crystal  theory  absorption cross section per unit volume of a small sphere in water from 400 to 700 nm [μm²/μm³]  absorption cross section per unit volume of a small sphere in water from 700 to 1350 nm [μm²/μm³]
double perovskite OsZnBa2O6  DFT-r2SCAN  5.4  0.33